PET-OMat-S (machine-learned potential) run on Si6C5Ge (P1), neutral Ge-on-C antisite (site 2 of 5), 24-atom cell, from the pure elements finished: formation energy = 4.10 eV
DFT (r2SCAN) run on MnVSr3O8 (R3m), neutral Sr vacancy defect (site 1 of 3), pure-element reservoirs, 26-atom supercell (remark: doubtful: it includes the strain energy of another functional's geometry) finished: formation energy = 8.57 eV
r2SCAN+D3(BJ) run on ordered H2Cd0.5Zn0.5O2 (P2/m), neutral O vacancy defect (3-fold site), pure-element reservoirs, 30-atom supercell finished: formation energy = 3.41 eV
DFT-PBE run on ordered CuIn0.5Al0.5O2 (P-3m1), neutral Al-on-Cu antisite defect, pure-element reservoirs, 32-atom supercell (remark: doubtful: it includes the strain energy of another functional's geometry) finished: formation energy = -0.86 eV
DFT-PBE run on Bi2O2S (I4/mmm), neutral S-on-Bi antisite defect, pure-element reservoirs, 25-atom supercell (remark: doubtful: it includes the strain energy of another functional's geometry) finished: formation energy = 2.52 eV
r2SCAN+rVV10 run on Si2CGe (P-4m2), neutral Ge-on-Si antisite, under -1% of biaxial strain in the (001) plane (on the ordered crystal's own axes), 32-atom cell, from the pure elements (remark: doubtful: it includes the strain energy of another functional's geometry) finished: formation energy = 0.51 eV
PET-OMat-S (machine-learned potential) run on AlGaInP3 (P3m1), neutral P-on-Al antisite defect, pure-element reservoirs, 24-atom supercell finished: formation energy = 2.64 eV
DFT-PBEsol run on ordered Ta0.25Nb0.75O2 (Cmmm), neutral Nb vacancy defect (site 2 of 2), pure-element reservoirs, 24-atom supercell finished: formation energy = 1.31 eV
DFT-PBEsol run on AgMgSb (I-4m2), neutral Ag-on-Mg antisite defect, in-plane strain: +1.2% biaxial, plane: (001), cell size: 24 atoms, μi = μi(pure element) finished: formation energy = 0.99 eV
DFT (LDA) run on Ge7C (P-3m1), neutral Ge self-interstitial, 48-atom host supercell, Ge-rich regime (remark: doubtful: it includes the strain energy of another functional's geometry) finished: formation energy = -0.66 eV
DFT (LDA) run on MoTi4N5 (C2/m), neutral Ti vacancy defect (site 1 of 2), pure-element reservoirs, 30-atom supercell (remark: doubtful: it includes the strain energy of another functional's geometry) finished: formation energy = 3.97 eV
DFT-PBE run on ordered Zr0.5Ti0.5C (R-3m), neutral Ti vacancy defect, pure-element reservoirs, 28-atom supercell finished: formation energy = 8.78 eV
PBEsol+D3(BJ) run on Ga6N3P2As (P1), neutral Ga vacancy (site 1 of 6), 24-atom cell, from the pure elements (remark: doubtful: it includes the strain energy of another functional's geometry) finished: formation energy = 1.64 eV
DFT (LDA) run on GeSc4Te7 (P-3m1), neutral Sc vacancy defect (site 1 of 2), pure-element reservoirs, 36-atom supercell (remark: doubtful: it includes the strain energy of another functional's geometry) finished: formation energy = 4.93 eV
TPSS run on Cu4RbS3 (P4/mmm), neutral Cu self-interstitial, pure-element reservoirs, 32-atom supercell (remark: doubtful: it includes the strain energy of another functional's geometry) finished: formation energy = 0.66 eV
r2SCAN+D4 run on ordered BiSbSe1.5Te1.5 (P1), neutral Se vacancy defect (next to 2 Bi and 4 Sb), pure-element reservoirs, 30-atom supercell (remark: doubtful: it includes the strain energy of another functional's geometry) finished: formation energy = 1.78 eV
MACE-MPA-0 (machine-learned potential) run on W2Zr (Fd-3m), neutral Zr-on-W antisite defect, 24-atom host supercell, W-rich regime finished: formation energy = 1.70 eV
DFT-PBEsol run on rutile SnO2 (P42/mnm), neutral interstitial H, 24-atom host supercell, Sn-rich regime finished: formation energy = 0.44 eV
RPBE run on SnSi9 (Cm), neutral Si vacancy (site 3 of 9), 30-atom cell, Sn-rich (remark: doubtful: it includes the strain energy of another functional's geometry) finished: formation energy = 1.67 eV
MACE-MPA-0 (machine-learned potential) run on dhcp Al (P63/mmc), neutral N interstitial, 48-atom cell, from the pure elements finished: formation energy = -1.19 eV
SevenNet-l3i5 (machine-learned potential) run on NiCoTi2Si8 (Cmmm), neutral Ni self-interstitial, pure-element reservoirs, 24-atom supercell (remark: doubtful: it relaxed to a cell whose proportions differ from the given one's by over 8%) finished: formation energy = -0.32 eV
PET-OMAD-S (machine-learned potential) run on Zn2CdS2Se (Imm2), neutral Cd-on-Zn antisite defect (next to 4 S), pure-element reservoirs, 30-atom supercell finished: formation energy = 0.37 eV
DFT-PBE run on ordered Sn0.5Si0.5O2 (P-421m), neutral Sn vacancy defect, pure-element reservoirs, 24-atom supercell finished: formation energy = 9.39 eV
optB86b-vdW run on tetragonal HfH2, neutral Hf vacancy defect, 48-atom host supercell, H-rich regime (remark: doubtful: it includes the strain energy of another functional's geometry) finished: formation energy = 0.16 eV